Computed values

Q: What does r2SCAN give for Cl6Ga2LiSc in P21/c, No. 14?
A: The hole effective mass at 3° from the normal to the ab plane is 1.0 m_e, the effective mass of holes in the b direction is 2.7 m_e and the effective hole mass along a direction 3° from the a axis is 3.8 m_e.